First-principles data

## Ni2AgSn in Fm-3m, (111)-plane biaxial strain: +1.6%
revPBE results
remark: doubtful: it includes the strain energy of another functional's geometry
elastic strain energy: 0.395 meV atom⁻¹

## rhombohedral AgBiSe2 in R-3m, +1.2% uniaxial strain along [11-20]
MACE-MPA-0 (machine-learned potential) results
elastic strain energy: 0.558 meV atom⁻¹
uniaxial tensile stress (negative in compression): 0.593 GPa

## ZrTi3O8 in C222, -1% axial strain in the [001] direction
MACE-MPA-0 (machine-learned potential) results
elastic strain energy: 0.661 meV atom⁻¹
uniaxial tensile stress (negative in compression): -1.677 GPa

## tetragonal LiInO2, (001)-plane biaxial strain: +2.4%
PBEsol results
elastic strain energy: 7.864 meV atom⁻¹
avg. in-plane stress (+ = tension): 4.812 GPa

## Co3Ag2Cu in P3m1, (0001)-plane biaxial strain: -0.8%
MACE-MPA-0 (machine-learned potential) results
elastic strain energy: 1.732 meV atom⁻¹
avg. in-plane stress (+ = tension): -2.588 GPa

## Sn3Ge2Si in Cm, -3.6% axial strain in the [100] direction
PET-MAD-S 1.6 (machine-learned potential) results
elastic strain energy: 9.699 meV atom⁻¹
uniaxial tensile stress (negative in compression): -3.087 GPa

## Cd2SeTe in P3m1, (0001)-plane biaxial strain: +3%
PET-MAD-S 1.6 (machine-learned potential) results
elastic strain energy: 12.04 meV atom⁻¹
avg. in-plane stress (+ = tension): 1.948 GPa

## HgCd7S6Te2 in P3m1, +1% biaxial strain in the (0001) plane
Stillinger-Weber (force field) results
elastic strain energy: 1.860 meV atom⁻¹
avg. in-plane stress (+ = tension): 1.088 GPa

## TiSnS4 in Imma, +0.5% uniaxial strain along [010]
LDA results
elastic strain energy: 0.087 meV atom⁻¹
uniaxial tensile stress (negative in compression): 0.265 GPa

## CuCo3 in P-6m2, +2.25% [1-100]/[0001] shear strain
MEAM (force field) results
elastic strain energy: 1.194 meV atom⁻¹
τ: 1.503 GPa

## InGaAsSb in Pmm2, -1.5% axial strain in the [010] direction
PBEsol results
elastic strain energy: 1.640 meV atom⁻¹
uniaxial tensile stress (negative in compression): -1.211 GPa

## SnSiTe in P4/nmm, (001)-plane biaxial strain: +0.8%
rev-vdW-DF2 results
remark: doubtful
elastic strain energy: 1.051 meV atom⁻¹

## B11 TiAg in P4/nmm, +0.75% axial strain in the [001] direction
EAM (force field) results
elastic strain energy: 0.157 meV atom⁻¹
uniaxial tensile stress (negative in compression): 0.321 GPa

## SnSiO4 in P2, +0.8% biaxial strain in the (010) plane
MACE-MPA-0 (machine-learned potential) results
elastic strain energy: 0.482 meV atom⁻¹
avg. in-plane stress (+ = tension): 0.634 GPa

## Na4AgCl5 in Immm, -1% axial strain in the [010] direction
PBE results
elastic strain energy: 0.407 meV atom⁻¹
uniaxial tensile stress (negative in compression): -0.444 GPa

## HfCo6Ge6 in P6/mmm, (0001)-plane biaxial strain: +2.4%
PET-OMat-S (machine-learned potential) results
elastic strain energy: 14.66 meV atom⁻¹
avg. in-plane stress (+ = tension): 6.973 GPa